Within r²SCAN, Ni3Pd3InSn [Pm] (+2% biaxial strain in the (010) plane, other dimensions held) is found to have a mean NN distance of 2.670 Å, a smallest first-neighbour distance of indium of 2.711 Å and a d_max from In to its first coordination shell of 2.918 Å.
Ni₄Ta₃ [I4/mmm, tetragonal] (-1% uniaxial strain along [100]) was studied in GGA-PBEsol, where its atomic volume equals 13.5 A^3/atom.
Experimentally, WO3 (phase not stated) has a band gap of 2.7 eV (indirect, approximate). WO3 [Pm-3m] was studied in MS-B86bl, where its calculated band gap equals 0.69 eV.
Within r²SCAN, Ru2GeSi [P21] (-1.2% biaxial strain in the (010) plane) is found to have a d_max from Ru to its first coordination shell of 2.954 Å and a strain component in the direction normal to (010) of 1.398 %.
Within MS2, chalcopyrite GeMgP₂ (at 1.5 GPa) is found to have an atomic volume of 21.6 A^3/atom.
Al₃GaInN₇Y₂ [Cm, monoclinic] was studied in GGA-PBEsol, where its calculated band gap equals 1.68 eV.
Within r²SCAN, GaPt₉Sc₂ [P4/mmm, tetragonal] is found to have an atomic volume of 15.5 A^3/atom.
Ge₂NiPd [P4mm, tetragonal] was studied in HSE, where its density of states within about 0.2 eV of the Fermi energy equals 0.218 states/eV per atom and its avg. Fermi velocity vF equals 8.778 10⁵ m/s.